compound  symmetry  case  lab value  method  remark  result
BErPtRh2  #123  -  -  r²SCAN  -  V/N 14.8 Å3/atom
AlAsOZn  #29  -  -  LDA  -  calculated energy band gap 0.60 eV
Al3As2InN2  #156  -  -  HISS  without LO-TO splitting  highest optical phonon frequency at Γ 770 cm^-1
Ti2AlAg  P4/mmm  -  -  N12  -  V/N 16.2 Å3/atom
LiPdSnY  #216  -  -  PBEsol+DMFT  -  maximum long-time d-shell magnetic moment in the paramagnetic phase 0.000 μB; largest instantaneous d-electron local moment 0.736 μB
CuPSiZr  #129  -  -  r²SCAN+rVV10  -  electronic density of states near the Fermi level (within about 0.2 eV) 0.156 states/eV per atom
HfZnAl2  I4/mmm  -  -  HSE06  -  calculated energy band gap 0.00 eV
AsBaO6Sb  #149  -  -  PBEsol  -  zero-frequency electronic refractive index (directional average) 1.893; birefringence n∥ − n⊥ relative to the optic axis -0.151
K3RbS2  #115  -  -  AM05  -  calculated energy band gap 2.40 eV
B2Cu2SSeTe2  #5  -  -  PBEsol  -  bulk modulus 90 GPa
Ta  Im-3m  +1% uniaxial strain along [001]  unstrained Ta (Im-3m): plasma energy = 6.2 eV  LDA  -  unscreened plasma frequency along c 8.876 eV; ⟨ρλ⟩ (orientational average) 4.188 10⁻¹⁶ Ω m²; resistivity–mean free path product in the basal plane 4.147 10⁻¹⁶ Ω m²; ρ0λ along c 4.271 10⁻¹⁶ Ω m²
Rh3Pd3Zn3InGa2  Cmm2  at 2 GPa  -  r²SCAN  -  longest Ga–X distance (X = first-shell neighbor) 3.099 Å; (V − V0)/V0 -1.114 %
H6IrLa  #166  (11-20)-plane biaxial strain: -2.4%  -  vdW-DF-cx  -  V/N 8.8 Å3/atom
BaO3Pd  #186  -  -  HSE06  -  calculated Eg^dir 3.513 eV
GeMgO8Sb2  #12  -  -  PBEsol  -  polycrystalline shear modulus in the Voigt-Reuss-Hill approximation 32.21 GPa; E_VRH 83.27 GPa; Hill-averaged Poisson ratio 0.292; longitudinal sound velocity vl (polycrystalline) 4.599 km/s; polycrystalline transverse sound velocity 2.490 km/s
CsSe3Si  #2  -  -  r²SCAN  -  frequency of the lowest Γ-point optical mode (negative values denote imaginary frequencies) 33.60 cm^-1
Cd4N6NbTa  #5  -  -  HISS  -  average electron effective mass 0.55 m0
OZr2  #164  -  -  AM05  -  V/N 15.7 Å3/atom
In2S2Se  I41md  -  -  LDA  doubtful  orientationally averaged effective hole mass (harmonic average) 0.743 m0
Ga3P2Sb  P-4m2  -  -  HSE06  -  formation energy from the elements -0.37 eV per atom
Al7C2GaO8  #8  -  -  PBEsol  -  V/N 12.6 Å3/atom
Ag2CuRu  I-4m2  -  -  MS-PBEl  doubtful: it includes the strain energy of another functional's geometry  formation energy from the elements 0.52 eV per atom
GaNbO4  F-43m  -  -  PBEsol  without LO-TO splitting  highest optical phonon frequency at Γ 1016 cm^-1
BiO4Sb  #88  -  -  HISS  -  calculated energy band gap 4.65 eV